Computed values

Q: What does RPBE//rev-vdW-DF2 give for the reaction of adsorbed cyclo[C(CH(CH3)2)CH(O)CHC(CH3)CHCH] with adsorbed O to adsorbed cyclo[C(CH(CH3)2)CH(O)CHC(CH2)CHCH] and OH on Ru(0001)?
A: The transition-state energy relative to the separately adsorbed reactants is 1.29 eV.

Q: What does r2SCAN+rVV10//rev-vdW-DF2 give for the reaction CH2CHCCH* + O* → CHCHCCH* + OH* on Mo(110) (remark: the same calculation in rev-vdW-DF2 missed its lab check)?
A: The transition-state energy relative to the separately adsorbed reactants is 1.46 eV.